{"formula": "Mg₆RhBi₂(10-10) surface", "sg": "P-62m, hexagonal", "case": "film thickness 14.0 Å", "xc": "r²SCAN+SOC", "calculated energy gap [eV]": 0.0}
{"formula": "YMn2B2", "sg": "I4/mmm", "case": "(100) surface, 6.9 Å film", "xc": "PBEsol+DMFT", "calculated energy gap [eV]": 0.0}
{"formula": "MnPt5As", "sg": "P4/mmm", "xc": "hybrid DFT (HSE06)", "calculated energy gap [eV]": 0.0}
{"formula": "Mn₂Co₄SiGe", "sg": "P4/mmm, tetragonal", "xc": "DFT (r2SCAN)", "calculated energy gap [eV]": 0.0}
{"formula": "CuSnSb(110) surface", "sg": "F-43m, cubic", "case": "film thickness 6.9 Å", "xc": "r²SCAN+SOC", "calculated energy gap [eV]": 0.0}
{"formula": "Rh₄Pt₅(100) surface", "sg": "I4/mmm, tetragonal", "case": "film thickness 8.2 Å", "xc": "DFT (r2SCAN)", "calculated energy gap [eV]": 0.0}
{"formula": "TiRh₂Al₃(110) surface", "sg": "P4/mmm, tetragonal", "case": "film thickness 6.2 Å", "xc": "hybrid DFT (HSE06)", "calculated energy gap [eV]": 0.0}
{"formula": "Fe₈In", "sg": "C2/m, monoclinic", "xc": "hybrid DFT (HSE06)", "calculated energy gap [eV]": 0.0}
{"formula": "ScNiP", "sg": "Pnma", "case": "(010) surface, 5.6 Å film", "xc": "DFT (r2SCAN)", "calculated energy gap [eV]": 0.0}
{"formula": "SrMg₂Au₄Al", "sg": "R-3m, rhombohedral", "xc": "HSEsol", "calculated energy gap [eV]": 0.0}
{"formula": "TiRhPtZn", "sg": "I-4m2, tetragonal", "xc": "hybrid DFT (HSE06)", "calculated energy gap [eV]": 0.0}
{"formula": "YAgS₂(100) surface", "sg": "C2/m, monoclinic", "case": "film thickness 13.0 Å", "xc": "HISS+SOC", "calculated energy gap [eV]": 3.5}
{"formula": "Sb₂STe₂", "sg": "Pm, monoclinic", "case": "freestanding sheet, layer count 2", "xc": "MS-B86bl", "calculated energy gap [eV]": 0.4}
{"formula": "Heusler DyPd₂Pb", "xc": "hybrid DFT (HSE06)", "calculated energy gap [eV]": 0.0}
{"formula": "CuHgSI", "sg": "Pna2₁, orthorhombic", "xc": "HISS", "calculated energy gap [eV]": 2.2}
{"formula": "SrNiGa₃", "sg": "I4mm, tetragonal", "xc": "hybrid DFT (HSE06)", "calculated energy gap [eV]": 0.0}